- monoclinic WO3 (space group P21/c): BEEF-vdW, with its ensemble's spread E_form -2.2 eV atom⁻¹ [measured: formation enthalpy = -842.7 kJ/mol (monoclinic, 298 K)]